First-principles data

BaAu2O2 (I41/amd) by r²SCAN with spin-orbit coupling => Rashba contribution to the spin texture at the conduction band edge (r2SCAN) 0.00 %, valley splitting energy at the top of the valence band with the r2SCAN meta-GGA 0.000 meV
AgAu6Sc7O14 (R-3) by r²SCAN with spin-orbit coupling => Rashba contribution to the spin texture at the conduction band edge (r2SCAN) 0.00 %, valley splitting energy at the top of the valence band with the r2SCAN meta-GGA 0.000 meV
Cu16CdZn7Si7PoTe32 (P-42m) by r²SCAN with spin-orbit coupling => Rashba contribution to the spin texture at the conduction band edge (r2SCAN) 0.00 %, proportion of conduction band edge spin polarization along one axis, r2SCAN meta-GGA 50 %, r2SCAN overall share of conduction-band-edge spins along a single axis 50 %, valley splitting energy at the top of the valence band with the r2SCAN meta-GGA 0.000 meV
LaLuSe3 (P21/m) by r²SCAN with spin-orbit coupling => Rashba contribution to the spin texture at the conduction band edge (r2SCAN) 0.00 %, valley splitting energy at the top of the valence band with the r2SCAN meta-GGA 0.000 meV
bismuth tungsten oxide (Pca21) by r²SCAN with spin-orbit coupling => Rashba contribution to the spin texture at the conduction band edge (r2SCAN) 40 %, proportion of conduction band edge spin polarization along one axis, r2SCAN meta-GGA 99 %, r2SCAN overall share of conduction-band-edge spins along a single axis 99 %, valley splitting energy at the top of the valence band with the r2SCAN meta-GGA 0.000 meV
Rb3Bi2(PO4)3 (C2/c) by r²SCAN with spin-orbit coupling => Rashba contribution to the spin texture at the conduction band edge (r2SCAN) 0.00 %, valley splitting energy at the top of the valence band with the r2SCAN meta-GGA 0.000 meV
BiInF8 (P-1) by r²SCAN with spin-orbit coupling => Rashba contribution to the spin texture at the conduction band edge (r2SCAN) 0.00 %, valley splitting energy at the top of the valence band with the r2SCAN meta-GGA 0.000 meV
Ag2Hg4Ni3F30 (R-3) by r²SCAN with spin-orbit coupling => Rashba contribution to the spin texture at the conduction band edge (r2SCAN) 0.00 %, valley splitting energy at the top of the valence band with the r2SCAN meta-GGA 0.000 meV
CsMgSiTe3 (P-31m) by r²SCAN with spin-orbit coupling => Rashba contribution to the spin texture at the conduction band edge (r2SCAN) 0.00 %, valley splitting energy at the top of the valence band with the r2SCAN meta-GGA 0.000 meV